FeCoPt2 (P4/mmm) / DFT-r2SCAN (remark: doubtful: it includes the strain energy of another functional's geometry) / energy difference ΔE with respect to the Cmmm phase 7.92 meV per atom
MnFe3 (#123) / DFT-PBE (remark: doubtful) / energy difference ΔE with respect to the Cmmm phase -72.67 meV per atom